Task: estimate the r2SCAN result for Cl substituting for Sc at the coincidence interface of Al3Sc(111) with Si-terminated 3C-SiC(111) (most stable site, one solute atom per 1.16 nm², matched at 4:13 surface cells, rotated by 13.9°, SiC strained by 4.1% and 4.1%) (remark: an idealized interface, with no sites tried inside the SiC).
Answer: solute-to-nearest-Si distance for the Cl solute 2.10 Å, solute-to-nearest-Al distance for the Cl solute 2.89 Å, Bader charge of the Cl solute -0.97 e, Hirshfeld magnetic moment of the Cl solute 0.00 μ_B and V_Vor(Cl solute) 18.8 Å³